Calculated properties

| compound | symmetry | method | result | expt. |
|---|---|---|---|---|
| monoclinic AlMgCsP2 | C2/m, #12 | r2SCAN meta-GGA | average distance from the Mg site to its 8 nearest neighbors 2.782 angstrom | - |
| orthorhombic dibismuth triselenide | - | r2SCAN meta-GGA | hole effective mass (harmonic mean over directions) 0.561 m₀ | Bi2Se3 (R-3m): hole mass = 0.12 m_e |
| trigonal SnV2S4Se2 | P3m1, #156 | r²SCAN+rVV10 | net magnetization 0.23 Bohr magnetons per atom | - |
| trigonal Bi2LaLi2Ag | P-3m1, #164 | GGA-PBEsol | lowest Γ-point phonon frequency excluding acoustic modes (imaginary reported as negative) 39.39 cm-1 | - |